Calculated properties

V2MoFe (P4/mmm), neutral vanadium vacancy, vs. pure elements, 32 atoms/cell by GGA-PBEsol => formation energy 3.28 eV
CaBi2SnO6 (R3), neutral interstitial He, vs. pure elements, 40 atoms/cell by r²SCAN => formation energy 0.80 eV
PtNi6Ge (P-6m2), neutral Pt-on-Ni antisite defect (site 1 of 2), vs. pure elements, 24 atoms/cell by MACE-MPA-0 (machine-learned potential) => formation energy 0.08 eV
Hf2TiS4Se2, neutral S vacancy (next to 3 Hf) in a sheet, vs. pure elements, 27 atoms/cell by r²SCAN => formation energy 3.10 eV
In2Al2PAs3 (Amm2), neutral Al interstitial, vs. pure elements, 32 atoms/cell by r2SCAN+rVV10 (remark: doubtful: it includes the strain energy of another functional's geometry) => formation energy 3.67 eV
HfCoSi (P4/nmm), neutral Hf vacancy, vs. pure elements, 24 atoms/cell by GGA-PBEsol => formation energy 4.21 eV
Ga4Al3P2As5 (Cm), neutral As-on-Ga antisite defect (site 4 of 4), vs. pure elements, 42 atoms/cell by r²SCAN => formation energy 2.48 eV
Ag2ZnGeTe4 (I-42m), neutral Zn vacancy, vs. pure elements, 32 atoms/cell by r2SCAN+SOC (remark: doubtful: it includes the strain energy of another functional's geometry) => formation energy 1.46 eV
MgPd2Ga (P4/mmm), neutral Ga-on-Pd antisite defect, vs. pure elements, 32 atoms/cell by PET-MAD-S 1.6 (machine-learned potential) => formation energy 1.27 eV
vanadium trifluoride (VF3) (Pm-3m), neutral interstitial Cu, 32-atom host supercell, F-rich regime by r2SCAN+D3(BJ) => formation energy 2.18 eV
TaPO5 (P4/nmm), neutral Ta vacancy, 28-atom cell, from the pure elements by r2SCAN-L (remark: doubtful: it includes the strain energy of another functional's geometry) => formation energy 19.23 eV
HfTi4C2N3 (C2/m), neutral N-on-C antisite defect, vs. pure elements, 30 atoms/cell by optPBE-vdW (remark: doubtful: it includes the strain energy of another functional's geometry) => formation energy -1.66 eV